| formula | system | method | remark | result |
|---|---|---|---|---|
| amorphous InGaZnO4 | Ga atom (bonded to 5 O; 3.12 Å from the defect) at an O vacancy holding two H (charge +2; as one H on metal and a hydroxyl; the missing O was bonded to 2 Ga and 1 Zn; nearest metals Ga at 2.0 Å, Zn at 2.1 Å, Ga at 2.5 Å, Ga at 3.1 Å and In at 3.4 Å) | LAK on r²SCAN geometries | such values missed their lab check; a learned potential made the glass | C_Q (e²qQ/h) of ⁷¹Ga -12.9 MHz |
| amorphous indium gallium zinc oxide with an atomic ratio of In:Ga:Zn = 2:1:2 | Ga atom (bonded to 4 O at 1.82 to 1.88 Å) (the lower in coupling of 2 such), pristine structure from quench run 1 | HSE06 on r²SCAN geometries | such values missed their lab check; a learned potential made the glass | C_Q (e²qQ/h) of ⁷¹Ga -18.2 MHz |
| amorphous In-Ga-Zn oxide (In:Ga:Zn = 2:2:1) | Ga atom (bonded to 4 O at 1.83 to 1.90 Å), defect-free, quenched sample 8 | r2SCAN | such values missed their lab check; a learned potential made the glass | C_Q (e²qQ/h) of ⁷¹Ga -13.2 MHz; EFG asymmetry parameter η 0.82 |
| amorphous indium gallium zinc oxide with an atomic ratio of In:Ga:Zn = 1:4:1 | Ga atom (bonded to 5 O; 3.29 Å from the defect) at interstitial H (charge -1; as a hydroxyl; nearest metals Ga at 2.4 Å, Ga at 2.5 Å, Ga at 2.9 Å, In at 3.1 Å and Ga at 3.3 Å) | r2SCAN | such values missed their lab check; a learned potential made the glass; metals trap two of the electrons, and in HSE06 such forms are almost never as stable as charge +1 | C_Q (e²qQ/h) of ⁷¹Ga 15.8 MHz; EFG asymmetry parameter η 0.23 |